First-principles data

With DFT (PBEsol), we obtain for L12 Pt3Ag (uniaxial [110] strain of +1%) a theoretical band gap of 0.0 eV.
Calculations on LuSb2O4Cl (P4/mmm) (+2.4% (100) biaxial strain) with DFT (PBEsol) yield an energy relative to the unstrained cell of 6.612 meV/atom and a mean in-plane stress, positive in tension of 2.852 GPa.
Calculations on Sr4SbBiO (I4mm) with MACE-MPA-0+D3(BJ) (machine-learned potential) (remark: without LO-TO splitting) yield a highest zone-center phonon frequency of 272 cm⁻¹.
With DFT (PBEsol), we obtain for BaSrAuGe (R3m) a density of states within about 0.2 eV of the Fermi level of 0.870 states/eV per atom, a mean Fermi velocity of 2.458 10⁵ m/s, a shear modulus (Hill average) of 8.55 GPa, a Young's modulus (Hill average) of 22.46 GPa, an elastic constant C11 of 56.96 GPa and an elastic constant C12 of 15.29 GPa.
Calculations on ScNbO4 (Cmc21) (+1.6% biaxial strain in the (001) plane) with HSEsol yield a lowest optical phonon at the zone centre (negative if imaginary) of -39.23 cm⁻¹.
Calculations on SnCdS2 (P-3m1) with r2SCAN meta-GGA yield a lowest optical phonon at the zone centre (negative if imaginary) of 29.42 cm⁻¹.
With evGW0@PBEsol, we obtain for CsIrS2 (R3m) a theoretical band gap of 2.1 eV.
Calculations on Ga2SiSe (I-42d) (-0.5% (100) biaxial strain) with SevenNet-l3i5 (machine-learned potential) yield a volume of 25 Å³ per atom.